DFT results

Compound & System & Method & Remark & Electron injection barrier at the electrode from which the polarization points away [eV] & Electron barrier Φ$_{e}$ at the interface with positive bound polarization charge [eV] & p-type SBH (polarization away from the interface) [eV] & Hole barrier height for polarization directed toward the interface [eV] \\
\hline
polar orthorhombic Hf$_{0.5}$Zr$_{0.5}$O$_{2}$(111) thin film (space group Pca2_1) with platinum (111) top and bottom electrodes shorted together & 6 cation planes thick, ordered alloy, fcc Pt strained to fit the film, abrupt single-domain model, polarization counted from cubic fluorite, with 1/2 N added for each outermost cation at its top interface, polarized away from the top interface & PBEsol with a finer k-mesh on r2SCAN+rVV10 geometries & the same calculation in HSE06 missed its lab check; an electrode reconstructed & 2.53 & 2.12 & 1.46 & 1.86 \\